Compound	Symmetry	System	experiment	Functional	Remark	E_vac − E_VBM [eV]
InSe	R3m	sheet, 2 layers	-	LAK	-	5.95
tetragonal SrMoO4	-	(001) slab, 9.1 Å thick film	-	DFT-r2SCAN	-	7.44
rutile-type ZrO2	-	(100) slab, 9.7 Å thick film	-	DFT-PBEsol	-	7.59
GeBi2Te4	#166	ultrathin sheet, 1L nanosheet	-	DFT-r2SCAN	-	5.37
rutile SnO2	P42/mnm	(001) surface, 9.7 Å film	SnO2 (P42/mnm): ionisation energy = 7.9 eV	PBE+D3(BJ)	-	6.25
Sc2AlN3	#164	(10-10) slab, 10.8 Å thick film	-	DFT-r2SCAN	-	4.02
GeBi2S2Te2	-	ultrathin sheet	-	DFT-PBEsol	doubtful	5.25
In2SeS	Pmn21	(100) surface, 4.1 Å film	-	HSE06@PBE	-	6.03